Simulation summary

r2SCAN gives ordered FeSe1.5S0.5 in Pm (remark: signs depend on the cell's orientation) a r11^el of 0.43 pm/V, a r21^el of 0.16 pm/V, a r31^el of 0.19 pm/V, a r13^el of -0.13 pm/V, a r23^el of -0.16 pm/V and a r62^el of 0.12 pm/V.
r2SCAN predicts that B1 strontium oxide has an orientationally averaged static dielectric constant ε(0) of 16.2, an average polar phonon energy of 59 meV and a ⟨ħω_ph⟩ of 28 meV. When SrO (Fm-3m) is measured, the static permittivity is 13.1 (rocksalt).